First-principles data

Sc5N4 (space group R-3m) / r²SCAN / surface energy of the lowest termination of the easiest face 1.60 J/m² / work function of the lowest termination of the easiest face 4.54 eV